With r²SCAN molecular dynamics, we obtain for the recoil ejection of MoF from the surface of initially bare Mo(100), then modified (added F: 5.1 per nm²) (kick along the outward normal to the group MoF as a whole with ligands that it shared with its neighbours, which has 9 Mo-Mo and 1 F-Mo bonds to the surface and whose Mo lies 1.48 Å below the highest atom, 0.79 nm² cell at 0 K, one trajectory after a recoil of 7.331 eV) a kinetic energy of the MoF along the normal (at 15.75 fs) of 6.07 eV, a kinetic energy of the MoF along the normal (at 32.95 fs) of 4.47 eV, a kinetic energy of the MoF along the normal (at 52.31 fs) of 3.23 eV, a kinetic energy of the MoF along the normal (at 75.2 fs) of 2.21 eV, a kinetic energy of the MoF along the normal (at 104.62 fs) of 1.43 eV and a kinetic energy of the MoF along the normal (at 140.58 fs) of 0.92 eV.